Computed values

| formula | space group | case | functional | remark | result | expt. |
|---|---|---|---|---|---|---|
| Au3PO4 | I-42m | - | SevenNet-0 (machine-learned potential) | - | lowest optical-branch frequency at the BZ center (negative for an imaginary mode) -114.3 cm-1 | - |
| Cu2CdSiS2Te2 | C2 | - | SevenNet-0 (machine-learned potential) | - | incompressibility 54 GPa | - |
| IrSr3C3P2N | Pm | - | r²SCAN | - | atomic volume 21.7 Å3/atom | - |
| tetragonal barium tungstate | - | - | GW (G0W0 from r²SCAN) | - | calculated Eg (direct) 7.283 eV | - |
| Cu2CdSnSeS3 | P1 | - | LDA | doubtful: it includes the strain energy of another functional's geometry | formation energy per atom -0.42 eV/atom | - |
| Ge4SeTe3 | Pm | - | r²SCAN | - | formation energy per atom -0.06 eV/atom | - |
| RuAc2NaSe6 | Fm-3m | - | PET-OMat-S (machine-learned potential) | not the ground state | formation energy per atom -0.92 eV/atom | - |
| Mg3Y2O6 | R3m | - | GW (G0W0 from HSE06) | - | calculated Eg (direct) 4.355 eV | - |
| TlK2Br3 | Immm | - | PBEsol | without LO-TO splitting | ω_max(Γ) 121 cm-1 | - |
| NaKPH | P3m1 | - | PBEsol | - | CBM effective mass 0.27 m_e | - |
| AsCl5 (arsenic pentachloride) | P2_1/c | in the unit cell of SbCl5 | r²SCAN+D3(BJ) | doubtful | orientationally averaged effective hole mass (harmonic average) 4.829 m_e | - |
| Sn2IrLa | Cmcm | - | TM | doubtful: it includes the strain energy of another functional's geometry | formation energy per atom -0.76 eV/atom | - |
| Al2Li3La | P6/mmm | - | vdW-DF-cx | without LO-TO splitting | ω_max(Γ) 467 cm-1 | - |
| Mn2YbGe2 | I4/mmm | (001) biaxial strain, ε = +0.8% | LDA+SOC | not the ground state; 4f moments left out | magnetic moment per atom 0.92 μ_B/atom | - |
| Nb2Hf2Ge3 | R-3m | - | WC | - | density of states N(E) averaged over approximately EF ± 0.2 eV 0.388 states/eV per atom | - |
| C4N5Se3 | P-1 | (001) biaxial strain, ε = -2% | r²SCAN+D3(BJ) | - | atomic volume 14.2 Å3/atom | - |
| Cu3S2Se | R3m | - | N12 | - | calculated bandgap energy 0.00 eV | - |
| germanium-IV | - | - | r²SCAN | without LO-TO splitting | ω_max(Γ) 250 cm-1 | Ge (diamond type, Fd-3m): highest zone-centre phonon = 301 cm⁻¹ (Raman scattering) |
| MnGeO2 | Cmc2_1 | ε_biax = +2% in the (010) plane, all other strains zero | r²SCAN+rVV10 | - | maximum atom-resolved spin moment 4.391 μB; strain energy Es 4.641 meV per atom; mean in-plane normal stress in the tension-positive convention 2.997 GPa | - |
| CuMnYSb2 | I-4m2 | - | HSE06 | not the ground state | density of states N(E) averaged over approximately EF ± 0.2 eV 0.424 states/eV per atom; spin polarization P close to the Fermi level -22.57 %; maximum atom-resolved spin moment 4.116 μB | - |
| Cs3InF6 | I4/mmm | on the lattice of Cs3TlF6 | r²SCAN | - | median of the optical transition energies 13.96 eV | - |
| CuHg5Ag | Imm2 | in the unit cell of AgAu5Cu | r²SCAN | - | density of states N(E) averaged over approximately EF ± 0.2 eV 0.296 states/eV per atom | - |
| Cu5Ag4Ru | P3m1 | - | PET-OMat-S (machine-learned potential) | - | lowest optical-branch frequency at the BZ center (negative for an imaginary mode) 24.63 cm-1 | - |
| Ga2CdAsPO7 | R3 | - | r²SCAN | - | CBM effective mass 0.77 m_e | - |